When KO(110) on a PrScO3(100) substrate, lattice match 2 is calculated with r2SCAN+rVV10, the interfacial work of separation is 0.850 J m-2, the minimum interfacial distance is 2.19 Å and the interfacial dipole shift is -2.43 eV.
When HfS2(0001) on a rhombohedral Al2O3(0001) substrate is calculated with r2SCAN+rVV10, the interfacial work of separation is 0.442 J m-2, the minimum interfacial distance is 2.63 Å and the interfacial dipole shift is -0.290 eV.
When the AgLaOS(001)/BP(100) interface is calculated with r2SCAN+rVV10 with HSE06 band edges, the VBM of AgLaOS relative to BP is -0.232 eV and the CBM of AgLaOS relative to BP is 0.211 eV.
We ran r2SCAN+rVV10 on a vertical PtSTe/HfNCl heterostructure of monolayers and found that its binding energy per unit area is 12.9 meV/Å^2, its d_int is 3.70 Å and its dipole-induced potential step at the interface is 0.0968 eV.
We ran r2SCAN+rVV10 with HSE06 band edges on a vertical HfNI/BiClTe heterostructure of monolayers and found that its CBM of HfNI relative to BiClTe is 0.552 eV.
When YPtSb(110) on a Ge(110) substrate is calculated with r2SCAN+rVV10, the interfacial work of separation is 1.69 J m-2, the minimum interfacial distance is 2.47 Å and the interfacial dipole shift is -0.867 eV.
When NiSb(10-11) on a Cu2SiSe3(010) substrate is calculated with r2SCAN+rVV10, the minimum interfacial distance is 2.24 Å and the interfacial dipole shift is -0.332 eV.
We ran r2SCAN+rVV10 with HSE06 band edges on Sr2Sn(100) with a Pd3B(010) overlayer (remark: this method failed a lab check: a barrier's change between two metals on one substrate) and found that its n-type barrier height is 0.351 eV and its p-type barrier height is 0.176 eV.
We ran r2SCAN+rVV10 with HSE06 band edges on the trigonal La2O3(0001)/Ca2SnO4(010) interface and found that its VBM of La2O3 relative to Ca2SnO4 is 0.188 eV and its CBM of La2O3 relative to Ca2SnO4 is 0.987 eV.
When Fm-3m InTe(100) on Pca21 ZrO2(110), fit 3 is calculated with r2SCAN+rVV10, the minimum interfacial distance is 2.17 Å and the interfacial dipole shift is 1.12 eV.
When ZrS3(001) on a rhombohedral Al2O3(01-12) substrate is calculated with r2SCAN+rVV10, the interfacial work of separation is 0.398 J m-2, the minimum interfacial distance is 2.90 Å and the interfacial dipole shift is -0.471 eV.
When Im-3m Fe(110) on Fm-3m Co2FeGa(110) is calculated with r2SCAN+rVV10, the interfacial work of separation is 5.50 J m-2, the minimum interfacial distance is 2.41 Å and the contact potential across the interface is 0.339 eV.